Q: What does rev-vdW-DF2 give for the band of the antisymmetric Si-O stretch of O bonded to two Si (one mode per cell) at the reacting site before the step O-SiMe3* + SiH(NMe2)3 → O-SiH(NMe2)2* + SiMe3(NMe2) (earlier: SiMe3(NMe2) binds at O-H and loses NMe2 as HNMe2) on (101)-oriented alpha-cristobalite SiO₂ with 4.9 Q3 Si-OH surface sites per nm² (cell covering 1.6 square nanometres)?
A: The average length of the bonds undergoing the stretching vibration is 1.640 angstrom.